{"formula": "orthorhombic Ni5Co3Ti", "sg": "No. 44", "xc": "DFT-PBEsol", "density of states within about 0.4 eV of the Fermi energy [states/eV per atom]": 1.220, "electron spin polarization in an energy window around EF [%]": -53.48, "largest on-site spin moment [μ_B]": 1.413, "excess enthalpy over a mechanical mixture of I4/mmm TiNi8 and I4/mmm TiCo8 [meV/atom]": 26.64}
{"formula": "MgPtAs", "sg": "F-43m", "xc": "mBEEF", "density of states within about 0.4 eV of the Fermi energy [states/eV per atom]": 0.415}
{"formula": "trigonal NiZr3Hf3Sb2", "sg": "No. 157", "case": "neutral Zr-on-Hf antisite, supercell of 27 atoms", "xc": "MS-B86bl", "density of states within about 0.4 eV of the Fermi energy [states/eV per atom]": 0.727}
{"formula": "triclinic TiZrHf4N6", "sg": "No. 2", "case": "B at the N position (next to 6 Hf), 1 out of 12", "xc": "DFT-r2SCAN", "density of states within about 0.4 eV of the Fermi energy [states/eV per atom]": 0.322}
{"formula": "Mg2YSi2", "sg": "P2/m", "case": "As substituting for Si, 1 in 12", "xc": "mBEEF", "density of states within about 0.4 eV of the Fermi energy [states/eV per atom]": 0.305}
{"formula": "monoclinic W3ZrHf2C6", "sg": "No. 12", "case": "neutral W-site vacancy (site 2 of 2), supercell of 24 atoms", "xc": "DFT-PBEsol", "density of states within about 0.4 eV of the Fermi energy [states/eV per atom]": 0.266}
{"formula": "ε-W2C", "case": "Sc at the W position, 1 out of 18", "xc": "DFT-r2SCAN", "density of states within about 0.4 eV of the Fermi energy [states/eV per atom]": 0.475}
{"formula": "triclinic Mo3ZrS7Cl", "sg": "No. 1", "case": "pair in the far arrangement", "xc": "rVV10", "density of states within about 0.4 eV of the Fermi energy [states/eV per atom]": 0.413, "binding energy Eb of the defect pair (negative for attraction) [eV]": 1.530}